DFT results

| formula | functional | remark | shortest Hf–N bond length between adsorbate and surface [Å] | shortest adsorbate-surface Hf-Hf bond length [Å] | shortest C–Hf bond length between adsorbate and surface [Å] | shortest H–Hf bond length between adsorbate and surface [Å] | shortest Cl–Hf bond length between adsorbate and surface [Å] | maximum Hf-C bond length within the adsorbate [Å] |
|---|---|---|---|---|---|---|---|---|
| Hf(NH3)CpCl adsorbed on Hf/N-terminated HfN(100) | rev-vdW-DF2 | the program warned about an electronic state | 2.16 | 3.07 | 2.56 | 2.30 | 2.64 | 2.57 |